r2SCAN+rVV10 run on Rb2NiBr5 (space group I4mm), (100) surface, 11.1 Å film finished: total magnetic moment per atom = 0.12 Bohr magnetons per atom
PBEsol run on IrIn₂BiO₈ (space group Cmmm, #65), (010) surface, 6.9 Å thick film (remark: not the ground state) finished: total magnetic moment per atom = 0.16 Bohr magnetons per atom
PBEsol run on CrAl12, (001) film, about 8 Å thick finished: total magnetic moment per atom = 0.06 Bohr magnetons per atom
PBEsol run on Mn₂FeCo (space group I4/mmm, #139), (100) surface, 6.9 Å thick film (remark: doubtful) finished: total magnetic moment per atom = 0.58 Bohr magnetons per atom